Calculated properties

When a sheet of 1T-HfS2 (P-3m1) (3 layers) is calculated with optB88-vdW (remark: doubtful: the cell isn't fully relaxed), the ionisation energy is 6.7 eV.
We ran GGA-PBEsol on a neutral indium-site vacancy (VIn) (site 6 of 6) in Al1 As5 In6 P2 (P1) (28-atom cell, chemical potentials of the pure elements) and found that its energy of formation is 3.3 eV.